Calculated properties

compound; symmetry; system; method; remark; result
wurtzite gallium mononitride; P63mc, No. 186; Si(N), charge 0, spin 1/2, about C1 symmetry, nucleus: Ga with 3 N at 1.95 Å and 1 Si at 2.22 Å, 2.22 Å from the atom with the most spin; hybrid DFT (HSE06); the isotropic part lacks core polarization; "⁶⁹Ga isotropic hyperfine coupling -59.9 MHz; ⁶⁹Ga anisotropic hyperfine parameter b (A∥ = a + 2b) -2.03 MHz"
aqueous Si(SiH3)F2-H + OH⁻ reaction (Si-H cleavage, Si cluster model); -; with 3 extra explicit water molecules and 1 M etchant, via an associative route; DLPNO-CCSD(T)/CBS//B3LYP-D4 plus ωB97M-V/SMD solvation; "this method missed its lab check; the change with temperature is unreliable"; log₁₀(k_TST/s⁻¹) per bond (80 °C, [etchant] = 1 M) 0.9
InF3(01-12); -; reaction In* + TMEDA(g) → In(TMEDA)* (TMEDA = tetramethylethylenediamine) at a top In atom (originally bonded to 6 F), 1.17 nm² cell; RPBE//r2SCAN+rVV10; not checked against measurements; reaction energy of the ligand uptake step -0.38 eV
an adatom of Cl on free-standing monolayer 2H-MoSe2; -; -; r2SCAN+rVV10; not checked against measurements; zero-charge defect formation energy, Cl2 gas reservoir 0.29 eV
antiparallel BL PtS2 in the AbC AcB → AbC BaC sliding transition; -; with +2% biaxial strain applied, stacking notation starts at the bottom, capitals mark anions; rev-vdW-DF2; not checked against measurements; "strained lattice constant a (fixed at the isolated layer's value at this strain) 3.617 Å; change in the potential step ΔV = V(vacuum above) − V(vacuum below) -210.3 mV; switchable vertical polarization in 2D (half the absolute difference in areal dipole density between the two states) 0.931 pC/m; 2D stiffness coefficient C11 of a single layer 81.7 N/m; 2D stiffness coefficient C12 of a single layer 18.2 N/m"
bare 4H-SiC(11-20); -; "surface Si atom (bonded to 3 C; 0.3 Å below the surface's top heavy atom; one of 8 alike)"; r2SCAN ΔSCF on r2SCAN+rVV10 geometries; -; "Si 2p3/2 photoelectron peak position on a vacuum-referenced binding-energy scale calibrated with one experimental line 105.29 eV; Si 2p3/2 binding energy shift relative to the substrate peak -0.24 eV; Si 2p3/2 BE shift from the substrate line (initial-state part only) -0.17 eV; Si 2p3/2 final-state shift vs. the substrate line -0.07 eV"
freestanding (112)-oriented tetragonal HfO2 (P42/nmc) thin film with a thickness of 5 cation layers; -; hkl relative to a 3.6 Å × 3.6 Å × 5.2 Å cell, unpassivated, symmetry enforced; HSE06 on r2SCAN+rVV10 geometries; "not checked against measurements; keeps its phase only while its symmetry is held; the k-mesh can miss a band edge"; "two-surface average ionization energy (IE) 6.15 eV; Eea averaged over the two sides 1.41 eV; calculated VBM–CBM gap (counting any surface states) 4.7 eV"
non-crystalline SiO2 with 4.1 surface OH groups per square nanometer; -; reaction Ru(acac)2(CO)2 → Ru(acac)2(CO)* + CO (Ru(acac)2(CO)2 = bis(acetylacetonato)dicarbonylruthenium), in-plane cell area 1.45 nm²; r2SCAN+rVV10; "one patch of a glass that a learned potential made; the slab has a lower form"; "Ru–O separation at the saddle point for the bond that forms 2.78 Å; dTS(Ru–C) of the bond cleaved in the reaction 2.89 Å; lower limit of the transition-state imaginary frequency 117 1/cm"
gas-phase dissociative electron attachment e⁻ + Si(nPr)F2 → SiF2⁻ + nPr; -; -; r2SCAN-D4//ωB97X-D3(BJ); not checked against measurements; thermodynamic threshold energy at 0 K 1.26 eV
beta-gallium sesquioxide; C2/m, No. 12; C(O), oxygen site having 3 gallium neighbours, mean distance 1.91 Å, excess of spin-up over spin-down worth 1 μB at charge +3 and 0 μB at charge +2, charge +3 relaxed to a metastable form; DD-r2SCAN; "it has rearranged away from the named sites; one charge is never the lowest (negative U); such values missed their lab check"; "vertical photoluminescence energy for electron capture at charge +3 1.55 eV; vertical absorption energy for exciting an electron from the defect at charge +2 to the conduction band 4.55 eV"
low-density a-InGaZnO4 model with ρ = 4.75 g·cm⁻³; -; "H atom (neighbours Ga at 1.72 Å (which has 4 O), Zn at 1.73 Å (3 O); nearest O at 2.73 and 2.75 Å) at interstitial H (charge -1; as H on metal; nearest metals Ga at 1.7 Å, Zn at 1.7 Å, Zn at 3.4 Å, In at 3.6 Å and Zn at 3.6 Å)"; LAK on r2SCAN geometries; "such values missed their lab check, which had only other elements; a learned potential made the glass; usually not the lowest form at this charge"; "²H C_Q 0.063 MHz; asymmetry parameter of the nuclear quadrupole interaction 0.39"
TaCl5(a) + Al(a) → TaCl4(a) + AlCl(a) on Al3Ta(110) (Al-terminated); -; -; optB88-vdW//rev-vdW-DF2; "this method puts whole depositions too far uphill; the program warned about an electronic state"; surface reaction energy ΔE, each adsorbate in its own cell -0.67 eV